Formula	System	Theory	Remark	Surface excess stress per side of the slab, parallel to the 5.04 Å cell axis (negative if compressive) [N/m]	Surface excess stress per side of the slab, at right angles to the 5.04 Å cell axis (negative if compressive) [N/m]	per-face excess shear stress magnitude along the 5.04 Å cell vector [N/m]
a free-standing (001) film of 6 cation layers cut from polar orthorhombic (Pca21) Hf0.5Zr0.5O2	polar axis c, Hf and Zr in alternate planes, with 1 NH3 taken up on each face per 26 Å² cell, faces named by its polarization as cut	r²SCAN+rVV10	not checked against measurements; the film left that phase as it relaxed, and what it became depends on the search	-7.67	-5.83	0.34
slab model of the tetragonal HfO2 (112) surface (P42/nmc, free-standing, 10 cation layers)	indices based on a 3.6 × 3.6 × 5.2 Å unit cell, bare surfaces	r²SCAN+rVV10	not checked against measurements; the film left that phase as it relaxed, and what it became depends on the search	-2.85	-0.59	0.03